Calculated properties

* BN (#216), Mn atom occupying a B lattice site (Mn_{B}), charge -1, spin 5/2, about Td symmetry, nucleus: Mn with 4 N at 1.86 Å, part of the defect and with the most spin: PBEsol on HSE06 geometries (remark: transition-metal guests' couplings missed their lab check; the orbital term is left out, and may be large) isotropic ⁵⁵Mn hyperfine coupling a -65.7 MHz, axial ⁵⁵Mn hyperfine coupling b (A∥ = a + 2b) 0.00 MHz
* diamond-cubic Ge (#227), Mn interstitial (Mn_{i}), at the measured lattice, charge +1, spin 2, about C3v symmetry, nucleus: Mn with 10 Ge at 2.46 to 2.89 Å, part of the defect and with the most spin: r2SCAN on HSE06 geometries (remark: transition-metal guests' couplings missed their lab check; the orbital term is left out, and may be large) isotropic ⁵⁵Mn hyperfine coupling a -59.3 MHz, axial ⁵⁵Mn hyperfine coupling b (A∥ = a + 2b) -13.3 MHz
* C (Fd-3m), Mn on C's site, charge 0, spin 1/2, about D2d symmetry, nucleus: Mn with 12 C at 1.76 to 2.57 Å, part of the defect and with the most spin: r2SCAN on HSE06 geometries (remark: transition-metal guests' couplings missed their lab check; the orbital term is left out, and may be large) isotropic ⁵⁵Mn hyperfine coupling a 20.5 MHz, axial ⁵⁵Mn hyperfine coupling b (A∥ = a + 2b) 119 MHz